First-principles data

ZnC4H4Se2S2 (C2) by r²SCAN+D3(BJ) (remark: doubtful: it includes the strain energy of another functional's geometry) → mixing energy relative to ZnC<sub>4</sub>H<sub>4</sub>S<sub>4</sub> and ZnC<sub>4</sub>H<sub>4</sub>Se<sub>4</sub> in the C2 structure 2.49 meV atom⁻¹